crystal  case  functional  remark  ionization potential [eV]
MoO3 (molybdenum trioxide)  2D form  rSCAN  -  8.93
AgBiCl4  sheet  HSE06@PBE  -  7.38
Se1 Te1 W1  2D form  DFT-HSE06  doubtful  5.67
Ga6 S1 Se2 Te3  2D form, +1.5% uniaxial strain along a shortest lattice vector  DFT-PBE  doubtful  5.54
SnI2 (tin(II) iodide)  2D form  PBE+D3  -  5.91
Cl6 Fe1 Sc1  2D form, -1% biaxial strain in its plane  DFT-PBE  -  7.30
ordered Mo0.5W0.5Se2  2D form  DFT-PBE  -  5.24
GeP (germanium phosphide)  2D form, +1% biaxial strain in its plane  DFT-PBEsol  -  5.69